DFT results

Compound & System & Theory & Remark & Theoretical mean energy of the majority-spin Ga s level in the gap (above the valence band edge) [eV] & Theoretical bottom of the majority-spin Ga s level in the gap (above the valence band edge) [eV] & Theoretical top of the majority-spin Ga s level in the gap (above the valence band edge) [eV] & Filling of the majority-spin Ga s level in the gap [%] & Share on Ga of the majority-spin Ga s level in the gap [%] \\
\hline
Ga-doped ZnTe (F-43m, 2.8×10²⁰ cm⁻³, 1.56% of Zn sites substituted) & non-SOC calculation, ordered array of charge-neutral dopants, undoped r2SCAN+rVV10 cell parameters & LAK on r2SCAN geometries & not checked against measurements & 1.60 & 1.37 & 1.66 & 100 & 30 \\